Simulation summary

We ran r²SCAN on NbNi2 (space group Immm) and found that its magnetic moment is 0.00 μ_B/atom.

We ran r²SCAN on Sc3Hf2N (space group R-3m) (remark: the magnetic order is undecided) and found that its magnetic moment is 0.15 μ_B/atom.

We ran r2SCAN+rVV10 on Th2CdZnAs2N2 (space group R3m) and found that its magnetic moment is 0.00 μ_B/atom.

When Mn3Pt4Al (space group P4/mmm) is calculated with r²SCAN, the magnetic moment is 0.00 μ_B/atom.